First-principles data

## AlTi in No. 187
GGA-PBE results
volume: 16.7 Å³/atom

## BCd$_2$O$_6$V in No. 146
GGA-PBEsol results
volume: 11.2 Å³/atom